First-principles data

With HSE06, we obtain for HfTiAl6 [P4/mmm] a theoretical band gap of 0.00 eV.

Calculations on Cs2SrCaBr6 (cesium strontium calcium bromide) [Fm-3m, #225] with GW (G0W0 from HSE06) yield a theoretical band gap of 6.99 eV.

With rVV10, we obtain for ZrPt2S2Se4 [C2/m] a theoretical band gap of 0.37 eV.

With HSE06, we obtain for BeMgZn2S4 (beryllium magnesium zinc sulfide) [P-42m, #111] a theoretical band gap of 4.13 eV.

Calculations on Eu2CdBi2 intermetallic [Cmc2_1, #36] with r2SCAN yield a theoretical band gap of 0.00 eV.

With B1WC, we obtain for GeSi3 [P3m1, #156] a theoretical band gap of 1.08 eV.

With HSE06, we obtain for La3ZnIn2 intermetallic [P4/mmm, #123] (+1.5% biaxial strain parallel to (001)) a theoretical band gap of 0.00 eV.

With MS1, we obtain for HfZrBr5Cl [Cm, #8] a theoretical band gap of 0.32 eV.